Computed values

* Ca2 Mn1 Rh3 (R$\bar{3}$m, no. 166): DFT-r2SCAN volume 17.9 Å³ per atom